crystal, space group, case, functional, remark, result
ordered Sn₀.₇₅Ge₀.₂₅S₂, P2/m, in the Sn₃GeSe₈ lattice, PBE+D3(BJ), -, mean distance to the nearest neighbour 2.566 Å; mean distance from the S site to its 3 nearest neighbours 2.601 Å
Nb₈CN₇, P3̄m1, under +4.5% shear between [11̄00] and [0001], PBE, -, mean distance to the nearest neighbour 2.176 Å; shortest distance from Nb to its first shell of neighbours 2.167 Å; longest distance from Nb to its first shell of neighbours 2.275 Å
BiSbTe₃, -, 2D slab, PBEsol, -, mean distance to the nearest neighbour 3.039 Å; height between the outermost atoms 7.427 Å; lattice constant a 4.293 Å; mean distance from the Bi site to its 6 nearest neighbours 3.131 Å
CdBi₂Se₄, -, 2D slab, PBEsol, -, mean distance to the nearest neighbour 2.823 Å; height between the outermost atoms 10.05 Å; lattice constant a 4.099 Å; mean distance from the Cd site to its 6 nearest neighbours 2.811 Å
Li₂BiF₅, I4/m, -, LDA, -, mean distance to the nearest neighbour 1.908 Å
Fe₂Ni₃, R3̄m, "+1.5% (0001) biaxial strain, out-of-plane dimension fixed", PBEsol, -, mean distance to the nearest neighbour 2.469 Å; shortest distance from Ni to its first shell of neighbours 2.465 Å; longest distance from Ni to its first shell of neighbours 2.504 Å
NaHF₂, R3̄m, "ε = -3.6% along [0001], all other strain components zero", PBEsol, -, mean distance to the nearest neighbour 1.423 Å; shortest distance from Na to its first shell of neighbours 2.284 Å; longest distance from Na to its first shell of neighbours 2.284 Å
WHfTe₄, -, 2D slab, PBE, -, mean distance to the nearest neighbour 2.792 Å; height between the outermost atoms 4.185 Å; lattice constant a 3.523 Å; lattice constant b 6.750 Å; mean distance from the Hf site to its 8 nearest neighbours 2.959 Å
RuCrCl6, -, sheet, PBEsol, -, mean distance to the nearest neighbour 2.327 Å; height between the outermost atoms 2.657 Å; lattice constant a 5.909 Å; mean distance from the Ru site to its 6 nearest neighbours 2.336 Å
HfZr₅O₆, P6̄, in the HfTi₅O₆ lattice, PBEsol, -, mean distance to the nearest neighbour 2.070 Å; mean distance from the Zr site to its first shell of neighbours 2.090 Å
ordered Ba₀.₅Sr₀.₅HfO₃, P4/mmm, -, PBEsol, doubtful, mean distance to the nearest neighbour 2.234 Å; mean distance from the Hf site to its 6 nearest neighbours 2.071 Å
PbGeO4, Cmmm, on the lattice of SnGeO4, PBE, -, mean distance to the nearest neighbour 1.916 Å; mean distance from the Pb site to its 6 nearest neighbours 2.115 Å